Y<sub>2</sub>GeSe (R-3m) / r2SCAN meta-GGA / product λ⟨ω²⟩ of EPC constant and mean square phonon frequency in r2SCAN, with any SOC correction 49 meV² / ω<sub>log</sub> (r2SCAN, with any SOC correction) 17.9 meV
NbPt<sub>2</sub> (Immm) / Eliashberg theory (on r2SCAN's linear response, with PBEsol's spin-orbit correction) / product λ⟨ω²⟩ of EPC constant and mean square phonon frequency in r2SCAN, with any SOC correction 134 meV² / logarithmic average phonon frequency ω<sub>log</sub> 15.5 meV
Ti<sub>3</sub>AlC<sub>2</sub> (P6<sub>3</sub>/mmc) / r2SCAN meta-GGA / product λ⟨ω²⟩ of EPC constant and mean square phonon frequency in r2SCAN, with any SOC correction 410 meV² / logarithmic average phonon frequency ω<sub>log</sub> 37.2 meV
Ti6C3O2 (C2/m) / r2SCAN meta-GGA / product λ⟨ω²⟩ of EPC constant and mean square phonon frequency in r2SCAN, with any SOC correction 575 meV² / ω<sub>log</sub> (r2SCAN, with any SOC correction) 37.5 meV
Ti<sub>3</sub>Rh<sub>2</sub>In<sub>3</sub> (P-62m) / r2SCAN meta-GGA / product λ⟨ω²⟩ of EPC constant and mean square phonon frequency in r2SCAN, with any SOC correction 115 meV² / logarithmic average phonon frequency ω<sub>log</sub> 18.2 meV
Pd5BiAs (P4/mmm) / Eliashberg theory (on r2SCAN's linear response, with PBEsol's spin-orbit correction) / product λ⟨ω²⟩ of EPC constant and mean square phonon frequency in r2SCAN, with any SOC correction 90 meV² / logarithmic average phonon frequency ω<sub>log</sub> 8.3 meV